Computed values

hexagonal GaN, iridium interstitial (Irᵢ), charge -1; r2SCAN; Bader charge of Ga (one atom 3.0 Å from the defect's centre) 1.61 e; Bader charge of N (mean over 2 atoms 3.3 Å from the defect's centre) -1.60 e; Bader charge of N (one atom 3.4 Å from the defect's centre) -1.61 e; Bader charge of N (mean over 2 atoms 3.5 Å from the defect's centre) -1.61 e; Bader charge of Ga (mean over 2 atoms 3.6 Å from the defect's centre) 1.60 e
zinc-blende GaP, substitutional sulfur impurity at the phosphorus site (S_P), charge +1, atom: Ga with 3 P at 2.34 Å and 1 S at 2.45 Å, 2.5 Å from the defect; r2SCAN; Bader charge of Ga (ground state) 0.86 e; change in the Bader charge of Ga (from the perfect crystal) 0.06 e
TiN (space group Fm3̄m, cubic), vacancy-mediated gallium diffusion, on N's site, paired with a vacancy of N; r2SCAN; Bader charge of Ga (in the lowest state) -1.20 e; magnetic moment of Ga (in the lowest state) 0 μB; relaxation volume (in the lowest state) 13.0 Å³; shortest Ga-Ti distance (in the lowest state) 2.28 Å
Mo3Si (space group Pm-3n), Ga migration by the vacancy mechanism, on Mo's site, paired with a vacancy of Mo; r2SCAN; Bader charge of Ga (in the lowest state) 0.19 e; magnetic moment of Ga (in the lowest state) 0 μB; relaxation volume (in the lowest state) -5.1 Å³; shortest Ga-Si distance (in the lowest state) 2.62 Å; shortest Ga-Mo distance (in the lowest state) 2.79 Å